Computed values

O7 Si2 Ti2 (space group C2/m)
functional: vdW-DF-cx
remark: doubtful: it includes the strain energy of another functional's geometry
formation energy per atom: -2.9 eV per atom

As1 Bi2 N1 Zn6 (space group Fm-3m)
functional: MACE-MPA-0 (machine-learned potential)
formation energy per atom: 0.2 eV per atom

intermetallic NbRh4Al (space group F-43m)
functional: PBEsol
formation energy per atom: -0.2 eV per atom

barium hafnium zirconium arsenide Ba3HfZr2As6 (space group C2/m)
functional: SevenNet-0 (machine-learned potential)
formation energy per atom: -1.1 eV per atom

nickel selenide NiSe2 (space group P-3m1)
functional: HSE06
remark: doubtful: it includes the strain energy of another functional's geometry
formation energy per atom: -0.3 eV per atom
observed: NiSe2 (Pa-3): formation enthalpy -26 kcal/mol, or -0.376 eV/atom (298 K)

FePdAs (space group P4/nmm)
functional: HSE06
remark: doubtful: it includes the strain energy of another functional's geometry
formation energy per atom: -0.3 eV per atom

Ag1 La2 Li1 O2 Se2 (space group P-4m2)
functional: r2SCAN+D4
remark: doubtful: it includes the strain energy of another functional's geometry
formation energy per atom: -2.5 eV per atom

Mg1 O6 Pb1 Ti1 Zn1 (space group R3)
functional: PBEsol
formation energy per atom: -2.1 eV per atom

intermetallic La4CoBi2 (space group I4/mmm)
functional: HSE06
formation energy per atom: -0.7 eV per atom

intermetallic VIn4 (space group Im-3m)
functional: mBEEF
formation energy per atom: 0.0 eV per atom

As4 Pb2 Si1 Sn1 (space group I-42m)
functional: PBEsol
formation energy per atom: 0.2 eV per atom

aluminum cobalt selenide AlCoSe3 (space group Cmc21)
functional: PET-OMat-S (machine-learned potential)
formation energy per atom: -0.5 eV per atom

intermetallic BaCa2Cu2Ga2 (space group R-3m)
functional: r2SCAN
formation energy per atom: -0.3 eV per atom

calcium nickel silver phosphide Ca2Ni4AgP3 (space group P-4m2)
functional: r2SCAN+rVV10
formation energy per atom: -0.7 eV per atom

As1 Ca1 Li2 P1 (space group Fmm2), Fmm2 order
functional: HSE06
remark: doubtful: it includes the strain energy of another functional's geometry
formation energy per atom: -0.9 eV per atom

barium titanium ruthenium oxide Ba4TiRu3O12 (space group R-3m)
functional: AM05
remark: doubtful: it includes the strain energy of another functional's geometry
formation energy per atom: -2.3 eV per atom

intermetallic Mn3Pt (space group Pm-3n)
functional: LDA
remark: doubtful: it includes the strain energy of another functional's geometry
formation energy per atom: 0.6 eV per atom

Cd1 Cu2 Se4 Si1 (space group I-42m)
functional: PBEsol
formation energy per atom: -0.4 eV per atom

As1 Ba2 Bi1 Ca2 S1 (space group I4mm)
functional: r2SCAN
formation energy per atom: -1.6 eV per atom

Cd2Be2SSe3 (space group P3m1)
functional: PET-OMAD-S (machine-learned potential)
formation energy per atom: -0.6 eV per atom

intermetallic V2Pd3 (space group I4/mmm)
functional: revTPSS
remark: doubtful: it includes the strain energy of another functional's geometry
formation energy per atom: -0.2 eV per atom

C26H16Se2 (space group P21/c)
functional: rVV10
formation energy per atom: 0.0 eV per atom

indium zirconium chloride In2ZrCl6 (space group P-3m1)
functional: rev-vdW-DF2
formation energy per atom: -1.6 eV per atom

titanium nickel boride TiNiB (space group P-3m1)
functional: RPA@r2SCAN
formation energy per atom: -0.5 eV per atom

cesium beryllium silicide Cs2BeSi (space group Cmcm)
functional: HSE06
remark: doubtful: it includes the strain energy of another functional's geometry
formation energy per atom: 0.2 eV per atom

C1 Fe7 In1 N1 (space group P4/nmm)
functional: PBEsol
formation energy per atom: 0.0 eV per atom

Zr6GaAl (space group P-6m2)
functional: PBEsol
formation energy per atom: -0.3 eV per atom

C2H4Sb4 (space group P21/c)
functional: vdW-DF-cx
formation energy per atom: 0.7 eV per atom

Ag2 S1 Sn1 Te3 Zn1 (space group Cm)
functional: PBEsol
formation energy per atom: -0.2 eV per atom

BaAg2Ge3 (space group P6/mmm)
functional: r2SCAN
formation energy per atom: -0.1 eV per atom

tin indium telluride Sn2In2Te5 (space group P3m1), P3m1 order with 21% unlike pairs
functional: r2SCAN+rVV10
formation energy per atom: -0.3 eV per atom

tin phosphide SnP2 (space group Pa-3)
functional: PBEsol
formation energy per atom: 0.0 eV per atom